DFT-r2SCAN predicts that the (100) surface of La2Co3NiP4 (space group P-4m2) (ending in LaCo2P2 over LaCoNiP2) has an electron work function of 3.74 eV.
r2SCAN+rVV10 predicts that the (110) surface of Cu2MgSnTe4 (space group I-4) (ending in Te over CuMg) has an electron work function of 5.26 eV.
DFT-r2SCAN predicts that the (100) Sc3P2 surface (space group Pnma) (Sc-terminated, with ScP beneath) has an electron work function of 2.69 eV.
DFT-r2SCAN predicts that the (001) CaYPt4Si4 surface (space group P4mm) (Ca-terminated, with Pt beneath) has an electron work function of 2.31 eV.
DFT-r2SCAN gives the (10-10) surface of LaCrGe3 (space group P63/mmc) (ending in Ge over La) an electron work function of 3.89 eV.
DFT-r2SCAN predicts that the (100) NiPd5 surface (space group P4/mmm) (terminated by 3 Pd, with NiPd2 beneath) has an electron work function of 4.64 eV.
DFT-r2SCAN predicts that the (10-10) WRu3 surface (space group P-6m2) (terminated by 2 Ru, with WRu beneath) has an electron work function of 4.68 eV.
DFT-r2SCAN predicts that the (100) surface of SrLaO2(O2) (space group Cm) (O-terminated, with O, O and Sr beneath) has an electron work function of 5.38 eV.
DFT-r2SCAN predicts that the (001) Fe3Co4Ge surface (space group P4/mmm) (FeGe-terminated, with 2 Co beneath) has an electron work function of 4.12 eV.
DFT-r2SCAN predicts that the (20-21) Ce2CoSi3 surface (space group P6/mmm) (CoSi3-terminated, with 4 Ce beneath) has an electron work function of 3.45 eV.
r2SCAN+rVV10 predicts that the (110) Hg2Ge2As3P surface (space group C2) (As-terminated, with Ge beneath) has an electron work function of 5.18 eV.
DFT-r2SCAN predicts that the (111) Cr3Si surface (space group Pm-3n) (terminated by half a layer of Cr, with Si beneath) has an electron work function of 4.21 eV. When Cr3Si (phase not stated) is measured, the work function is 3.23 eV (1400 K, thermionic emission).
DFT-r2SCAN gives the (001) Y3Ge7 surface (space group Cmmm) (terminated by 5 Ge, with Y3Ge2 beneath) an electron work function of 4.81 eV.
DFT-r2SCAN predicts that the (001) Ta11Ru surface (space group Immm) (Ta3Ru-terminated, with 3 Ta beneath) has an electron work function of 4.54 eV.
DFT-r2SCAN predicts that the (001) SrAg2 surface (space group Imma) (terminated by 2 Ag, with Sr beneath) has an electron work function of 3.70 eV.
DFT-r2SCAN predicts that the (100) surface of BaCa3Zn2 (space group P4mm) (ending in BaCaZn over Ca2Zn) has an electron work function of 2.69 eV.
DFT-r2SCAN predicts that the (111) La2Fe2O7 surface (space group Fd-3m) (terminated by 3 O, with LaFe3 beneath) has an electron work function of 4.47 eV.
DFT-r2SCAN gives the (001) Ti5Mn4Fe surface (space group P4/mmm) (Ti-terminated, with Mn, Ti and Fe beneath) an electron work function of 3.56 eV.
DFT-r2SCAN predicts that the (01-12) MnCo2Al4 surface (space group R-3m) (Mn-terminated, with Al beneath) has an electron work function of 4.00 eV.
DFT-r2SCAN gives the (103) DyCr2Si2 surface (space group I4/mmm) (Cr-terminated, with Si beneath) an electron work function of 3.97 eV.
DFT-r2SCAN gives the (10-10) trigonal V6C5 surface (terminated by V2C (out of V4C4), with V2C5 beneath) an electron work function of 3.42 eV.
DFT-r2SCAN gives the (111) surface of cubic perovskite BaMoO3 (space group Pm-3m) (ending in BaO3 over Mo) an electron work function of 2.15 eV.
DFT-r2SCAN predicts that the (001) surface of CuGeSiP3 (space group Cm) (ending in Cu over P) has an electron work function of 4.59 eV.
DFT-r2SCAN gives the (11-20) Fe3Al13 surface (space group R3c) (terminated by 4 Al, with 2 Al beneath) an electron work function of 4.46 eV.